Compound; Case; Functional; Remark; Result
Ba-doped antipolar orthorhombic Pbca Hf₀.₅Zr₀.₅O₂ with 6.25% Ba on the cation sites and 3.12% charge-compensating O vacancies on the O sites; in-plane lattice fixed to the polar phase's (111) plane at -2% biaxial strain, most stable orientation of this phase, one Hf₁₅Zr₁₅Ba₂O₆₂ special quasirandom structure; HSE06 on r2SCAN+rVV10 geometries; not checked against measurements; calculated band gap (counting any defect levels) 5.55 eV
polar orthorhombic (Pca21) Hf0.25Zr0.75O2 with Ca on 6.25% of the cation sites and compensating vacancies on 3.12% of the O sites; stress-free, one quasi-random Zr23Hf7Ca2O62 cell; DFT-HSE06; not checked against measurements; calculated band gap (counting any defect levels) 5.11 eV
wurtzite AlN with Ca on 16.7% of the cation sites and Hf on 16.7% of the cation sites; (0001) film at -2% biaxial strain, one quasi-random Al32Ca8Hf8N48 cell, lowest unconstrained path found for polarization reversal in 48 formula units; HSE06 on r2SCAN+rVV10 geometries; -; calculated band gap (at the transition state) 3.09 eV
perovskite BaTiO₃ with 1 Mg substituting for Ti and 1 O vacancy per 8 formula units; most stable configuration found, cell and ions fully relaxed, Cm symmetry; DFT (LDA); not checked against measurements; calculated band gap 1.76 eV
SrTiO₃–SrHfO₃ perovskite superlattice with (110) orientation; layer thicknesses of 1 and 3 cation planes, stress-free P21 structure; HSE06 on r2SCAN+rVV10 geometries; not checked against measurements; calculated band gap 4.89 eV
polar orthorhombic ZrO₂ whose cation sites are 12.5% Y and 6.25% Ge, with 3.12% of the O sites vacant to compensate; 0 GPa, Zr₂₆Y₄Ge₂O₆₂ quasirandom supercell, single configuration; HSE06 on r2SCAN+rVV10 geometries; "not checked against measurements; the polar phase is strongly distorted"; calculated band gap (counting any defect levels) 5.30 eV
zinc blende AlN co-doped with 8.33% B and 8.33% La on the cation sites; 0 GPa, Al₄₀B₄La₄N₄₈ quasirandom supercell, single configuration; HSE06 on r2SCAN+rVV10 geometries; this method missed its lab check; calculated band gap (counting any defect levels) 3.58 eV
monoclinic P21/c Hf₀.₇₅Zr₀.₂₅O₂ with 6.25% cation-site Ga doping and 1.56% of O sites vacant for charge compensation; 0 GPa, Hf₂₃Zr₇Ga₂O₆₃ quasirandom supercell, single configuration; HSE06 on r2SCAN+rVV10 geometries; not checked against measurements; calculated band gap (counting any defect levels) 5.39 eV
α-PbO2-type TiO2 with 1 In for Ti and 1 V for Ti in 16 formula units; lowest arrangement found, stress-free, space group P1; HSE06 on r2SCAN+rVV10 geometries; "not checked against measurements; the α-PbO2-type cell's phonons weren't tested"; calculated band gap 3.58 eV
polar orthorhombic (Pca21) HfO2 with Si on 3.12% of the cation sites and Ti on 3.12% of the cation sites; stress-free, one quasi-random Hf30SiTiO64 cell, uniform polarization reversal through the tetragonal structure; HSE06 on r2SCAN+rVV10 geometries; the tetragonal structure is distorted; calculated band gap (at the transition state) 4.91 eV
Hf₀.₅Zr₀.₅O₂ in the polar orthorhombic (Pca2₁) phase with anion-site N (3.12%) and compensating vacancies on 1.56% of the O sites; (111) film, equibiaxial strain 0%, one SQS realization, cell contents Hf₁₆Zr₁₆O₆₁N₂; HSE06 on r2SCAN+rVV10 geometries; not checked against measurements; calculated band gap (counting any defect levels) 4.64 eV
Ca-Ti co-doped wurtzite AlN with 16.7% Ca and 16.7% Ti on the cation sites; Al₃₂Ca₈Ti₈N₄₈ SQS (one configuration), (0001) film strained biaxially by -1%, homogeneous +P to -P or reverse switching through the layered hexagonal structure; HSE06 on r2SCAN+rVV10 geometries; -; calculated band gap (at the transition state) 1.61 eV